DFT results

We ran GAM on KAuCl2 (space group C2/m, No. 12) and found that its average volume per atom is 38 Å³/atom.
We ran PET-OMAD-S (machine-learned potential) on Pt substituting for Ir (14-fold site) in Zr3Ir4 (space group R-3) (1 in 16) and found that its ΔE<sub>sub</sub> is -0.6 eV.
When a Te dopant on an I site (5-fold site) in CsCaI<sub>3</sub> (caesium calcium iodide) (space group Cmcm, No. 63) (site fraction 1/18) is calculated with GGA-PBEsol, the net spin magnetization integrated over the cell is 1 Bohr magnetons and the highest spin magnetic moment among all atomic sites is 0.574 Bohr magnetons.
When the (010) surface of Au3GaSn (space group P21/m) (6.3 Å film) is calculated with r²SCAN, the work function is 4.6 eV.
We ran r²SCAN on a Te dopant on a S site (next to 1 Sb) in a sheet of SbS<sub>2</sub> (site fraction 1/20) (remark: doubtful) and found that its ionization potential is 5.0 eV.
We ran rev-vdW-DF2 on a (11-20)-oriented SnHgS<sub>2</sub> surface (space group P-3m1, No. 164) (7.3 Å thin film) and found that its surface energy σ is 0.4 J/m2.
When a Hf dopant on a Gd site in GdAgSi (space group P-62m, No. 189) (site fraction 1/9) is calculated with HSE06, the ΔE<sub>sub</sub> is 0.9 eV.
We ran r2SCAN+rVV10 on an As dopant on a W site in hexagonal tungsten silicide (space group P6<sub>2</sub>22, No. 180) (site fraction 1/9) and found that its ΔE<sub>sub</sub> is 4.8 eV.
We ran GGA-PBEsol on BeZn3Te2S2 (space group Cmm2) and found that its shear modulus (VRH average) is 31.96 GPa, its Young's modulus E in the Hill approximation is 82.30 GPa, its frequency of the highest optical mode at Γ in the computed cell is 471.1 cm^-1, its energy relative to the composition-weighted average of BeZn<sub>3</sub>Te<sub>4</sub> and BeZn<sub>3</sub>S<sub>4</sub> in their P-43m forms is 69.50 meV/atom, its Voigt-Reuss-Hill Poisson ratio ν<sub>VRH</sub> is 0.287 and its polycrystalline longitudinal elastic wave velocity v<sub>l</sub> is 4.646 km s⁻¹.
We ran SevenNet-0 (machine-learned potential) on La<sub>2</sub>PtSi<sub>2</sub> (space group C2/m, No. 12) and found that its average volume per atom is 24 Å³/atom.
When TiNb<sub>2</sub>Ru<sub>4</sub>Al (space group R-3m, No. 166) is calculated with EV93, the D(E) averaged from about 0.4 eV below to about 0.4 eV above E<sub>F</sub> is 0.570 states/eV per atom.
Experiment gives Ag (Fm-3m) a mean surface energy of 1.14 J/m². We ran r2SCAN+D3(BJ) on a (10-11)-oriented 4H-metallic silver surface (space group P6<sub>3</sub>/mmc, No. 194) (6.6 Å thin film) and found that its surface energy σ is 1.4 J/m2.
When the (010) surface of PbHfO3 (space group P21/m) (10.3 Å film) is calculated with HSEsol, the CBM depth below vacuum is 2.1 eV.
We ran r2SCAN+SOC on neutral N in an interstitial position in PdAu<sub>3</sub>Al (space group C2/m, No. 12) (30-site supercell, all Δμ = 0 relative to the elemental phases) and found that its defect formation energy is 1.6 eV.
When a Sn dopant on an In site in Sc<sub>2</sub>Pd<sub>4</sub>ZnIn (space group R-3m, No. 166) (site fraction 1/4) is calculated with GGA-PBEsol, the D(E) averaged from about 0.4 eV below to about 0.4 eV above E<sub>F</sub> is 0.516 states/eV per atom.
When a sheet of AsSeCl (space group P3m1, No. 156) (thickness of 2 layers) is calculated with HSE06+D3(BJ), the conduction-band effective mass is 0.25 m₀.
We ran r²SCAN on AgSi<sub>2</sub>As<sub>3</sub> (space group Cc, No. 9) and found that its average volume per atom is 22 Å³/atom.
We ran PET-OMAD-S (machine-learned potential) on TiHfZr<sub>7</sub> (space group P-6m2, No. 187) and found that its bulk modulus K is 97 GPa.
When a (100)-oriented TaZn<sub>8</sub> surface (space group I4/mmm, No. 139) (16.3 Å thin film) is calculated with HSE06 (remark: doubtful: it includes the strain energy of another functional's geometry), the surface energy σ is 0.8 J/m2.
When TiAlCoCu<sub>2</sub> (space group Cmcm, No. 63) is calculated with GGA-PBEsol, the computed energy gap is 0.0 eV.
We ran PET-OMAD-S (machine-learned potential) on PtSnTe (space group Pca2<sub>1</sub>, No. 29) and found that its shear modulus (VRH average) is 44.36 GPa, its Young's modulus E in the Hill approximation is 116.2 GPa, its Voigt-Reuss-Hill Poisson ratio ν<sub>VRH</sub> is 0.310, its polycrystalline longitudinal elastic wave velocity v<sub>l</sub> is 3.884 km s⁻¹, its speed of sound (shear waves, polycrystal) is 2.039 km s⁻¹ and its Θ<sub>D</sub> (elastic) is 239.1 K.
We ran SevenNet-0 (machine-learned potential) on Hf<sub>2</sub>Zr<sub>4</sub>Nb<sub>2</sub>CN<sub>7</sub> (space group C2/m, No. 12) (dopants on nearby sites) and found that its pairwise interaction energy ΔE<sub>int</sub> (positive = repulsive) is 0.042 eV.
When Bi substituting for Te (site 3 of 3) in 1T'-TaTe2 (space group C2/m) (1 in 18) is calculated with rev-vdW-DF2, the D(E) averaged from about 0.4 eV below to about 0.4 eV above E<sub>F</sub> is 0.449 states/eV per atom.
We ran PBEsol+D3(BJ) on CsKI2O6 (space group Pm) (remark: doubtful: it includes the strain energy of another functional's geometry) and found that its enthalpy of formation is -1.1 eV atom⁻¹.